DFT results

Compound	Case	Method	Shortest bond length from Cr to Cl [Å]	Longest bond length from Cr to Cl [Å]	Bond length from Cr to hydroxide [Å]	Bond length from Cr to water [Å]
[CrCl4(OH)(H2O)]²⁻ dissolved in water	octahedral, quartet	B3LYP-D4/C-PCM with no outer waters	2.358	2.461	1.920	2.144